We ran HSE06 on Nb₂CrMn₃Ru₆ in C2/m and found that its density of states within about 0.4 eV of the Fermi level is 0.371 states/eV per atom, its spin polarisation near the Fermi level is 53.66 % and its largest spin moment on one atom is 4.018 μB.
When a Pb dopant on a Bi site (PbBi) in Sc₄BiTe₃ in I4/mmm (site fraction 1/4) is calculated with r2SCAN, the lattice constant a is 5.913 Å, the lattice constant c is 11.84 Å, the mean distance from the doped site to its 6 nearest neighbours is 2.912 Å and the change in volume per atom is -0.095 %.
When a S dopant on a F site (SF) (site 1 of 2) in Ba₂CdSe₂F₂ in P4̄m2 (site fraction 1/8) is calculated with r2SCAN, the lattice constant a is 4.363 Å, the lattice constant c is 9.568 Å, the mean distance from the doped site to its 4 nearest neighbours is 2.864 Å and the change in volume per atom is 3.625 %.
We ran r2SCAN+D3(BJ) on a free-standing 2D crystal of ZrV₂Te₆ in C2/m (2-layer stack) (remark: doubtful: the cells may differ in a second way, such as a distortion that only some of them made, so their differences needn't come from the stated change) and found that its net moment is 0.32 μB per atom.
We ran r2SCAN+SOC on a Lu dopant on a Sc site (LuSc) in ScNi₂Cu₄ in I4/mmm (site fraction 1/4) and found that its substitution energy is -0.13 eV.
We ran r2SCAN on TiPdGe in P6₃mc and found that its lattice constant a is 4.190 Å, its lattice constant c is 6.312 Å, its density is 7.853 g/cm³, its mean distance to the nearest neighbour is 2.555 Å and its shortest distance between two atoms is 2.498 Å.
When a Ga dopant on a Ge site (GaGe) in GeSiO₄ in I4̄ (site fraction 1/5) is calculated with r2SCAN, the lattice constant a is 4.970 Å, the lattice constant c is 7.560 Å, the mean distance from the doped site to its 4 nearest neighbours is 1.816 Å and the change in volume per atom is 2.001 %.
We ran r2SCAN+D3(BJ)-ATM on the (010) surface of UMoC2 in Pnma (7.9 Å film) and found that its work function is 3.34 eV.
When a neutral vacant Pd site (VPd) (site 2 of 2) in Pd₃Cu₃Sn₂ in Pmm2 (32-atom supercell, elemental reference states) is calculated with r2SCAN, the defect formation energy is 1.03 eV.
When the (100) surface plane of Si₄CGe₃ in I4̄2m (slab thickness = 5.2 Å) is calculated with HSE12s+SOC (remark: doubtful: it includes the strain energy of another functional's geometry), the surface energy is 1.40 J/m².
When a neutral vacant Al site (VAl) (site 3 of 3) in Ga₂Al₅P₇ in Imm2 (28-atom host supercell) is calculated with PBEsol (remark: doubtful: the moment doesn't fit the electron count, so bands are partly filled on this k-mesh), the net spin moment of the cell is 1.142 μB and the largest spin moment on one atom is 0.209 μB.
When neutral Y on the Sc site (YSc) in YScRhPt in P4mm (32-atom supercell, elemental reference states) is calculated with PBEsol, the defect formation energy is 0.31 eV.
We ran PBEsol on Ca₃Ni₇Si₂ in R3̄m and found that its elastic constant C33 is 216.0 GPa, its elastic constant C44 is 55.88 GPa, its Poisson's ratio (Hill average) is 0.291, its longitudinal speed of sound in a polycrystal is 5.713 km/s, its transverse speed of sound in a polycrystal is 3.103 km/s and its elastic Debye temperature is 424.5 K.
We ran r2SCAN on Y₇RuO₁₂ in P1̄ (well-separated dopants) (remark: doubtful: the cells may differ in a second way, such as a distortion that only some of them made, so their differences needn't come from the stated change) and found that its interaction energy of the pair (negative for attraction) is -0.464 eV.
We ran r2SCAN on the (010) surface plane of PdCo₃SiGe₃ in Cm (slab thickness = 5.4 Å) and found that its work function is 4.82 eV.
When the (100) surface plane of BaPd₂SnSb in P4/nmm (slab thickness = 4.7 Å) is calculated with PBEsol, the surface energy is 0.78 J/m².